Simulation summary

crystal; system; functional; remark; closest-approach distance at 1 eV [Å]; closest-approach distance at 3 eV [Å]; closest-approach distance at 10 eV [Å]; closest-approach distance at 30 eV [Å]; closest-approach distance at 100 eV [Å]
isolated neutral N–Os atom pair; lowest electronic state found, head-on collision, by centre-of-mass energy; scalar-relativistic MP2; "not checked against measurements; lacks spin-orbit coupling, which matters here"; 1.269; 1.240; 1.161; 1.033; 0.846